{"formula": "ScZrBi", "sg": "P4/nmm", "case": "(001) surface, 7.9 Å film", "xc": "r2SCAN+SOC", "calculated E_gap [eV]": 0.0}